Compound & Case & Method & q_Hirshfeld(Se) [e] & q_Hirshfeld(Cl) [e] & net charge on the diethylamido moiety from Hirshfeld population analysis [e] \\
\hline
gaseous SeCl(NEt2) & name: chloro(diethylamido)selenium & ωB97X-D3(BJ) & 0.17 & -0.18 & 0.01 \\